Formula & Space group & Theory & Lattice constant a [Å] & Lattice constant c [Å] & Density [g/cm³] & Mean distance to the nearest neighbour [Å] & Shortest distance between two atoms [Å] & experimental value \\
\hline
wurtzite ZnS & P63mc & DFT (r2SCAN) & 3.804 & 6.245 & 4.134 & 2.333 & 2.333 & a = 3.814, c = 6.258 Å (hexagonal), density 4.09 g/cm³ (wurtzite 2H, X-ray density) \\